compound & space group & method & spin polarization P of the electric current [%] \\
\hline
Y$_2$EuTe$_4$ & No. 10 & r2SCAN+rVV10 & 92 \\
Cs2AgU3Se8 & Cm & r2SCAN+rVV10 & 100 \\
Cr$_2$MnMgSe$_6$ & No. 146 & r2SCAN & 100 \\
MnCoYBaO$_5$ & No. 8 & r2SCAN+U & 6 \\